{"formula": "near-interfacial V_O in an amorphous Al2O3/In3GaZn2O8 bilayer, both layers amorphous", "case": "distance to interface 1 = 2.0 Å, in a-Al2O3, nearest neighbors 2 × Al, 1 × In", "xc": "HSE06 hybrid DFT", "remark": "one site in one model; a metastable level; includes a wider rearrangement of the stack; not converged with the cell's size; this method missed its lab check; includes rebonding", "E − EV of amorphous In3GaZn2O8 for the vertical +1 → 0 transition [eV]": 2.96, "lattice relaxation energy following the vertical +1 → 0 transition [eV]": 0.76, "E − EV of amorphous In3GaZn2O8 for the vertical 0 → +1 transition [eV]": 0.95, "lattice relaxation energy following the vertical 0 → +1 transition [eV]": 1.26, "configuration-coordinate difference ΔQ between the +1 and 0 charge states [amu^½ Å]": 4.2}